{"formula": "V3Ir on ZnO(000-1)", "xc": "r2SCAN with HSE06 band edges", "remark": "this method failed its lab check", "n-SBH [eV]": -0.19, "p-SBH [eV]": 2.69}
{"formula": "crystalline Re₃Zr–HfO₂ interface", "xc": "r2SCAN", "remark": "a learned potential made the glass; this method failed its lab check", "eWF [eV]": 4.025}
{"formula": "Cu (111) deposited on SiO₂ (110) (rutile type)", "xc": "r2SCAN+rVV10", "vertical distance across the interface [Å]": 1.99}
{"formula": "cubic InP (100)/cubic CdS (100) heterojunction, lattice match 2", "xc": "r2SCAN+rVV10 with HSE06 band edges", "remark": "this method missed its lab check", "E_c(InP) - E_c(CdS) [eV]": -0.12, "experiment": "the interface of InP with CdS: conduction band offset = 0.3 eV (CdS's edge is the higher, (110) face, crystalline CdS on InP(110), photoemission)"}
{"formula": "interface of Ge with ZnSe, coherently strained to (110)-oriented ZnSe", "xc": "HSE06 + spin-orbit coupling", "E_v(Ge) - E_v(ZnSe) [eV]": 1.557, "calculated bandgap of Ge [eV]": 0.713, "calculated bandgap of ZnSe [eV]": 2.323, "experiment": "the interface of Ge with ZnSe: valence band offset = 1.52 eV (Ge's edge is the higher, (110) face, crystalline Ge on ZnSe(110), photoemission)"}
{"formula": "CuAu(101) on NiSi(011) (MnP structure)", "xc": "r2SCAN+rVV10", "interfacial work of separation [J m⁻²]": 2.60, "effective work of adhesion min(W_sep, 2γ_metal) [J m⁻²]": 2.60, "equilibrium wetting angle θ_eq [deg]": 32, "vertical distance across the interface [Å]": 1.69}
{"formula": "crystalline IrRe–Al₂O₃ interface, with 4.5 O/nm² at the interface", "xc": "r2SCAN", "remark": "a learned potential made the glass", "workfunction of the detached gate metal [eV]": 5.862, "unrelaxed W_sep [J m⁻²]": 1.782}
{"formula": "OsB2 on GaP(001)", "xc": "r2SCAN with HSE06 band edges", "remark": "this method failed its lab check", "n-SBH [eV]": 1.25, "p-SBH [eV]": 0.98}
{"formula": "β-Al1.5In0.5O3/β-Al1.5In0.25Ga0.25O3 on β-Ga2O3(010)", "xc": "a dielectric-dependent hybrid + spin-orbit coupling", "E_c(β-Al₁.₅In₀.₂₅Ga₀.₂₅O₃) - E_c(β-Al₁.₅In₀.₅O₃) [eV]": 0.154, "calculated bandgap of β-Al₁.₅In₀.₅O₃ [eV]": 6.079, "calculated bandgap of β-Al₁.₅In₀.₂₅Ga₀.₂₅O₃ [eV]": 6.176}
{"formula": "perovskite YScO₃ (100)/WS₂ monolayer stack", "xc": "r2SCAN+rVV10", "remark": "an idealized interface; this method failed its lab check", "inverse interfacial capacitance density including ionic relaxation [m²/F]": 4.6, "relaxed-ion equivalent oxide thickness change ΔEOT [Å]": 1.6}
{"formula": "chalcopyrite AgGaTe₂ (103)/hexagonal MoS₂ (0001) stack", "xc": "r2SCAN+rVV10", "interfacial work of separation [J m⁻²]": 0.25, "closest atomic contact across the interface [Å]": 2.65, "potential step due to the interface dipole [eV]": 0.16}
{"formula": "Nb₃Pt/6H-SiC (0001) stack", "xc": "r2SCAN with HSE06 band edges", "remark": "this method failed its lab check", "n-SBH [eV]": 0.65, "p-SBH [eV]": 2.25}
{"formula": "tetragonal V₈N (100)/cubic Nb₃Pt (110) stack", "xc": "r2SCAN+rVV10", "interfacial work of separation [J m⁻²]": 5.19, "closest atomic contact across the interface [Å]": 2.38, "contact potential difference Φ(V₈N) − Φ(Nb₃Pt) [eV]": 0.02}
{"formula": "orthorhombic BaH₂ (001)/tetragonal Cu₂HgSiTe₄ (001) stack", "xc": "r2SCAN+rVV10", "interfacial work of separation [J m⁻²]": 0.68, "closest atomic contact across the interface [Å]": 1.58, "potential step due to the interface dipole [eV]": -1.15}
{"formula": "interface of AgSbO₃ with KSb₀.₅Nb₀.₅O₃, coherently strained to (001)-oriented SrTiO₃", "xc": "a dielectric-dependent hybrid + spin-orbit coupling", "E_v(AgSbO3) - E_v(KSb0.5Nb0.5O3) [eV]": 1.187, "calculated bandgap of AgSbO₃ [eV]": 0.999, "calculated bandgap of KSb0.5Nb0.5O3 [eV]": 4.954}
{"formula": "crystalline Ta₃ZrC₄–HfO₂ interface, with 2 O/nm² at the interface", "xc": "r2SCAN with HSE06 band edges", "remark": "a learned potential made the glass; doubtful", "p-SBH [eV]": 3.223}